1. diamond-cubic Ge (space group Fd-3m), Si on Ge's site next to interstitial H, at the measured lattice, charge 0, spin 1/2, about C3v symmetry: PBEsol on HSE06 geometries (remark: this charge is never the stable one; probably depends on the cell's size) total spin-up minus spin-down population of the Ge atoms 0.92 electrons, total spin-up minus spin-down population of the H atoms 0.03 electrons, total spin-up minus spin-down population of the Si atoms 0.05 electrons
2. argutite (germanium oxide), mercury replacing germanium (Hg_Ge), charge -1, spin 1/2, about D2h symmetry: hybrid DFT (HSE06) total spin-up minus spin-down population of the Ge atoms -0.01 electrons, total spin-up minus spin-down population of the Hg atoms 0.31 electrons, total spin-up minus spin-down population of the O atoms 0.70 electrons